DFT results

We ran r2SCAN+SOC on hcp Sn [P63/mmc] (remark: doubtful: it includes the strain energy of another functional's geometry) and found that its energy relative to the diamond structure is 233.8 meV/atom.